First-principles data

Task: estimate the r2SCAN+rVV10 result for the etch step (*Ge)GeF3 + Br2(g) → *GeBr + GeBrF3(g) (Br2 breaking the last Ge-Ge back bond; once the site has reacted with 2 F2) on Ge(111) with one F on each top Ge atom (lateral cell area of 1.25 nm²) (remark: an adsorbed atom starts beneath the surface).
Answer: Ge-Br distance of the newly formed bond in the product 2.36 angstrom